Co2Pt2Cu3 [C2/m], (100) surface, 10.2 Å film by DFT (r2SCAN) -> surface energy σ 2.1 J m-2
Cu2Ge [P4/nmm], (100) surface, 9.2 Å film by DFT-LDA (remark: doubtful: it includes the strain energy of another functional's geometry) -> surface energy σ 1.4 J m-2